Li2YInSeS3 (Pm, No. 6) / GGA-PBEsol / hole mass (harmonic mean over directions) 0.461 m_e / shear modulus (Hill average) 30.44 GPa / Young's modulus (Hill average) 75.84 GPa / Poisson's ratio (Hill average) 0.246 / longitudinal speed of sound in a polycrystal 4.666 km/s
Cd2ZnSeSTe (C2) / MACE-MPA-0 (machine-learned potential) / shear modulus (Hill average) 16.20 GPa / Young's modulus (Hill average) 43.32 GPa / highest zone-centre vibration of the computed cell 254.8 cm⁻¹ / energy of mixing from Cd2ZnS2Te and Cd2ZnSe2Te in the Imm2 structure -0.317 meV/atom / Poisson's ratio (Hill average) 0.337 / longitudinal speed of sound in a polycrystal 3.592 km/s
Be2Al2Si2P3N3 (P1, No. 1) / PET-OMat-S+D3(BJ) (machine-learned potential) / transverse speed of sound in a polycrystal 5.229 km/s / elastic Debye temperature 746.5 K
Rb2Au2HfS4 (C222, No. 21) / HISS+SOC / computed band gap 2.20 eV
Ti3InN (Pm-3m, No. 221) / HSE06 / energy of formation -0.90 eV/atom
Cu2HgSiS4 (I-42m, No. 121) / MS2 (remark: doubtful: it includes the strain energy of another functional's geometry) / energy of formation -0.36 eV/atom
Mg4ZnO5 (I4/m) / HSE06 / volume 9.4 Å³/atom
SrCa3O4 (P-43m, No. 215) / GGA-PBEsol / computed band gap 2.89 eV
MoNb (Fd-3m), on the lattice of TaNb / r²SCAN / mean distance to the nearest neighbour 2.861 Å / mean distance from the Mo site to its 8 nearest neighbours 2.861 Å
Cr3Ge (Pm-3n) / GGA-PBEsol / lowest optical phonon at the zone centre (negative if imaginary) 159.5 cm⁻¹
Ni5Al3 (Cmmm), -1% biaxial strain in the (100) plane / r²SCAN / lowest optical phonon at the zone centre (negative if imaginary) 133.1 cm⁻¹
CH5NO2 (Pc, No. 7), at p = 1 GPa / HSE06+D3(BJ) / lowest optical phonon at the zone centre (negative if imaginary) 60.02 cm⁻¹
Ta3PtN (Pmmm, No. 47), at the lattice parameters of V3PtN / GGA-PBEsol / density of states within about 0.2 eV of the Fermi level 0.575 states/eV per atom
InGa5NP4As (R3, No. 146) / GGA-PBEsol / bulk modulus 87 GPa
Cd2Zn3S2Se3 (R3m, No. 160), under biaxial strain of +2% in the (11-20) plane, other dimensions fixed / PET-OMAD-S (machine-learned potential) / lowest optical phonon at the zone centre (negative if imaginary) 31.54 cm⁻¹
Sn2Si2CGe3 (Amm2, No. 38), -4.5% uniaxial deformation along [001] / LDA / volume 20.2 Å³/atom